Compound	Symmetry	Method	Remark	Result
Ti3InC2	P63/mmc	DFT-PBEsol	-	e-ph resistivity at 300 K (I ∥ ab) 10.29 μΩ cm; 300 K lattice-scattering resistivity along c 38.28 μΩ cm; electron-phonon coupling parameter 0.158; electron mean free path (EMFP) at 300 K 14.59 nm
tetragonal SrPtAs	I41md, tetragonal	DFT-PBEsol	doubtful	e-ph resistivity at 300 K (I ∥ ab) 43.27 μΩ cm; electron-phonon coupling parameter 0.454